Computed values

Task: estimate the DFT-r2SCAN result for LiNiO2 (C2/m).
Answer: magnetic moment per atom 0.25 μB per atom

Q: What does DFT-HSE06 give for SrCaRu$_{2}$O$_{6}$ (I$\bar{4}$2m, tetragonal)?
A: The magnetic moment per atom is 0.40 μB per atom.

Task: estimate the DFT-HSE06 result for chromium(III) phosphide (I4/mmm, tetragonal).
Answer: magnetic moment per atom 0.00 μB per atom

Q: What does DFT-PBEsol give for TaNbMo$_{2}$Co$_{8}$ (P3m1, trigonal) (+2% uniaxial strain along [1-100]) (remark: doubtful)?
A: The magnetic moment per atom is 0.17 μB per atom.

Task: estimate the WC result for TiCo (Pm-3m) (at 4 GPa) (remark: doubtful).
Answer: magnetic moment per atom 0.32 μB per atom

Q: What does DFT-PBE give for MoReS$_{3}$Se (P3m1, trigonal)?
A: The magnetic moment per atom is 0.04 μB per atom.

Task: estimate the DFT-PBEsol result for Co$_{3}$Al (P$\bar{3}$m1, trigonal).
Answer: magnetic moment per atom 0.00 μB per atom

Q: What does DFT-PBE give for Fe$_{4}$PtNi$_{5}$ (P2/m, monoclinic) (-4.5% biaxial strain in the (100) plane, other dimensions held)?
A: The magnetic moment per atom is 1.34 μB per atom.

Task: estimate the DFT-PBEsol result for MnFePtCo (P4mm, tetragonal).
Answer: magnetic moment per atom 2.12 μB per atom

Q: What does DFT-r2SCAN give for LiMnVF$_{6}$ (P4$_{2}$nm, tetragonal) (-1.5% biaxial strain in the (110) plane)?
A: The magnetic moment per atom is 0.78 μB per atom.

Task: estimate the rVV10 result for VW$_{3}$Se$_{4}$Te$_{4}$ (P3m1, trigonal).
Answer: magnetic moment per atom 0.07 μB per atom

Q: What does PBE0 give for La$_{2}$NiSnO$_{6}$ (P2$_{1}$/c, monoclinic) (spins alternating (001) planes)?
A: The magnetic moment per atom is 0.00 μB per atom.

Task: estimate the rev-vdW-DF2 result for CdI2-type manganous iodide (at 4 GPa) (remark: not the ground state).
Answer: magnetic moment per atom 1.67 μB per atom

Q: What does DFT (LDA) give for W3VS5Se3 (P3m1)?
A: The magnetic moment per atom is 0.05 μB per atom.

Q: What does WC give for Pb2ZrRuO6 (Fm-3m)?
A: The magnetic moment per atom is 0.20 μB per atom.

Q: What does DFT (LDA) give for VSn4S9Se (P3m1)?
A: The magnetic moment per atom is 0.07 μB per atom.

Q: What does DFT-PBEsol give for Sr3Co2O5Cl2 (I4/mmm) (-2% biaxial strain in the (001) plane) (remark: doubtful)?
A: The magnetic moment per atom is 0.23 μB per atom.

Task: estimate the PBE+U result for BaCr2O4 (Pmn21).
Answer: magnetic moment per atom 0.00 μB per atom

Task: estimate the DFT-PBEsol result for TiVSn$_{2}$S$_{8}$ (C2/m, monoclinic).
Answer: magnetic moment per atom 0.10 μB per atom

Q: What does PBE+U give for Cs2Co4Zn2O7 (P42/mnm)?
A: The magnetic moment per atom is 0.00 μB per atom.

Task: estimate the DFT (LDA) result for Pt2Ni3 (I4/mmm).
Answer: magnetic moment per atom 0.47 μB per atom

Q: What does DFT-PBE give for a sheet of MnBi2Te4?
A: The magnetic moment per atom is 0.71 μB per atom.

Q: What does DFT-PBEsol give for MnBiS$_{2}$Cl (C2/m, monoclinic) (+1% biaxial strain in the (001) plane)?
A: The magnetic moment per atom is 1.00 μB per atom.

Q: What does PBE+D3(BJ) give for VSn$_{2}$Se$_{6}$ (P$\bar{3}$m1, trigonal) (+2.25% shear strain between [11-20] and [0001])?
A: The magnetic moment per atom is 0.13 μB per atom.